Simulation summary

Compound	System	Functional	Remark	Mg 2p3/2 binding energy (referenced to the vacuum level of the adsorbate-free surface, calibrated to one measured line) [eV]
clean MgO(100) slab	surface Mg atom (bonded to 5 O; 2.2 Å below the adsorbate-free surface's top heavy atom) beside reacted SiMe3Cl (split into C3H9Si (on O) and Cl (on Mg)), adsorbed at an areal density of 0.71/nm²	r2SCAN ΔSCF on r2SCAN+rVV10 geometries	its lab check passed, but had no case like this; its calibration, in a metal, may not carry over; other products may be lower	53.65